DFT results

With DFT (LDA), we obtain for In3NAs2 (P3m1, no. 156) (+2% biaxial strain in the (10-10) plane) a volume of 23.6 Å³ per atom.
With optB88-vdW, we obtain for ordered YSc0.5In0.5N2 (Cmmm, no. 65) (-2% uniaxial strain along [010]) a volume of 13.5 Å³ per atom.